3R-AgInO2, Fe substituting for In (Fe_In), doped with 25% iron / TPSS / total spin magnetic moment of the cell: 5 μ_B / maximum site-projected spin moment: 4.018 μ_B
hafnium vanadium sulfide Hf2VS6 (space group No. 148), 2D form, 1-layer / HSE06+D3(BJ) / maximum site-projected spin moment: 1.045 μ_B
TaNb3S8 (space group Imm2) / r2SCAN+D3(BJ) / N(E) within ~0.4 eV of EF: 0.645 states/eV per atom / energy relative to the composition-weighted average of TaS2 and NbS2 in their P63/mmc forms: -2.076 meV/atom
Ca-Y-Ru compound CaY5Ru4 (space group No. 123) / MACE-MPA-0 (machine-learned potential) / bulk modulus K: 67 GPa
Sc8C2N3 (space group C2/m) / HSE / N(E) within ~0.4 eV of EF: 0.280 states/eV per atom
vanadium phosphide VP4 (space group No. 12) / GGA-PBEsol / N(E) within ~0.2 eV of EF: 0.342 states/eV per atom
zinc selenide ZnSe (space group No. 59), (100) surface, film thickness 6.0 Å / r²SCAN / IP: 6.19 eV; vs observed: ZnSe (F-43m): ionisation energy = 6.82 eV (vacuum-cleaved surface)
Ti-Ta compound TiTa (space group No. 65) / HSE (remark: doubtful: it includes the strain energy of another functional's geometry) / formation energy: 0.12 eV/atom
Li2FeSiO4 (space group No. 31), Cr substituting for Fe (Cr_Fe), 1 out of 4 / optB88-vdW (remark: doubtful: it includes the strain energy of another functional's geometry) / energy of substitution: -0.36 eV
La2Fe2In (space group P4/mbm), Sn substituting for In, 1 in 6 / r²SCAN / a-axis lattice constant: 7.427 Å / lattice parameter c: 4.355 Å / average distance from the dopant site to its 4 nearest neighbors: 3.003 Å / relative change in volume per atom: -0.155 %
scandium phosphide Sc3P (space group No. 62), Hf substituting for Sc (Hf_Sc) (3-fold site), 1 out of 24 / HSE / energy of substitution: 0.28 eV
Mn2PAs (space group No. 31), (100) surface, film thickness 9.7 Å / HSE / theoretical Eg: 0.00 eV
Ca-Hf-Ir compound Ca2HfIr3 (space group No. 194) / r²SCAN / formation energy: -0.67 eV/atom
Th3P4-type Th3Sb4, S substituting for Sb (S_Sb), 1 out of 16 / GGA-PBEsol (remark: doubtful) / energy of substitution: -1.21 eV
mercury zinc oxide HgZnO2 (space group No. 166), (10-10) surface, film thickness 5.5 Å / HSE03 / theoretical Eg: 0.91 eV
vanadium molybdenum silicide VMoSi (space group No. 189), (10-10) surface, film thickness 23.0 Å / GGA-PBEsol / E_vac − EF: 4.66 eV
WSi2C3 (space group No. 119), (100) surface, film thickness 9.3 Å / GGA-PBEsol / surface energy γ: 1.93 J/m^2
ZrNbGe2Sb2 (space group No. 99), neutral C at an interstitial site (C_i), supercell size: 24 atoms / HSE / N(E) within ~0.4 eV of EF: 0.265 states/eV per atom
calcium niobium nitride Ca2NbN3 (space group No. 15), (001) surface, film thickness 5.3 Å / LDA (remark: doubtful: it includes the strain energy of another functional's geometry) / surface energy γ: 1.57 J/m^2
NaLiTe (space group Pnma), (100) surface, 11.4 Å film / TPSS (remark: doubtful: it includes the strain energy of another functional's geometry) / surface energy γ: 0.57 J/m^2
PtPd8As2 (space group P-1), neutral As vacancy, 33-atom cell / HSE / N(E) within ~0.4 eV of EF: 0.493 states/eV per atom
cadmium oxide CdO (space group No. 87) / DD-PBE0 / theoretical largest eigenvalue gap in the neighborhood of the Fermi level: 1.930 eV / theoretical E_gap (HOMO-LUMO): 1.930 eV; vs observed: CdO (rocksalt, Fm-3m): band gap = 0.84 eV (300 K, indirect)
Ti2ZnN (space group P63/mmc), Nb substituting for Ti, 1 in 16 / r²SCAN / N(E) within ~0.4 eV of EF: 0.494 states/eV per atom
Pd-Sn compound Pd5Sn (space group No. 12) / optB88-vdW / N(E) within ~0.4 eV of EF: 0.780 states/eV per atom
Mn-Ir-Al compound MnIr3Al2 (space group No. 164), (10-10) surface, film thickness 3.7 Å / GGA-PBEsol / net magnetization: 0.53 μB per atom
Ca-Pt-In compound CaPtIn5 (space group No. 123), Ge substituting for In (Ge_In) (11-fold site), 1 out of 20 / rev-vdW-DF2 (remark: doubtful: it includes the strain energy of another functional's geometry) / energy of substitution: 0.37 eV
In5P2As3 (space group No. 5), (100) surface, film thickness 19.0 Å / HISS / IP: 5.10 eV
Yb-Cu-Cd compound YbCu4Cd (space group No. 216), neutral Yb on the Cd site (Yb_Cd), supercell size: 24 atoms / r2SCAN+SOC (remark: doubtful: the average over energy may be far from the value at the Fermi level itself, and can even change the other way) / N(E) within ~0.4 eV of EF: 2.010 states/eV per atom
SrFeN2, (110) film, about 9 Å thick (on the ordered crystal's own axes) / r²SCAN / N(E) within ~0.2 eV of EF: 0.505 states/eV per atom
TaTi2SiC4 (space group No. 156), (11-20) surface, film thickness 6.5 Å / AM05 / N(E) within ~0.2 eV of EF: 0.273 states/eV per atom
Mg-Sc-Ni compound MgSc3Ni2 (space group No. 123), Ca substituting for Mg (Ca_Mg), doped with 25% calcium / WC / N(E) within ~0.4 eV of EF: 0.852 states/eV per atom
TiNbCN (space group I41md), (110) surface, 9.2 Å film / SevenNet-0 (machine-learned potential) / surface energy γ: 2.43 J/m^2